Simulation summary

## low-density amorphous InGaZnO4 (5.24 g/cm³), In atom (bonded to 6 O; 3.52 Å from the defect) at an O vacancy (charge 0; the missing O was bonded to 1 In, 1 Ga and 1 Zn; nearest metals Ga at 1.4 Å, Zn at 1.8 Å, In at 2.2 Å, Zn at 3.0 Å and In at 3.5 Å)
r2SCAN results
remark: such values missed their lab check, which had only other elements; a learned potential made the glass; the sign means little, as η is near 1
¹¹⁵In quadrupolar coupling constant C_Q: 186 MHz
asymmetry parameter of the nuclear quadrupole interaction: 0.97

## atomic Rh adsorbed on Rh(211)
optB88-vdW//rev-vdW-DF2 results
remark: the same calculation in rev-vdW-DF2 missed its lab check
ΔEf (reference: Rh(s)): 0.38 eV

## gas-phase DEA reaction SOCl + e⁻ → SCl⁻ + O
ωB97M-V//ωB97X-D3(BJ) results
remark: not checked against measurements
0 K thermochemical threshold energy: 2.29 eV

## diamond cubic Si (space group Fd-3m), interstitial H, charge -1
r2SCAN results
on-site force constant of H along the softest direction: 1.9 eV/Å²
on-site force constant of H along the intermediate principal axis: 1.9 eV/Å²
on-site IFC of H (stiffest axis): 4.1 eV/Å²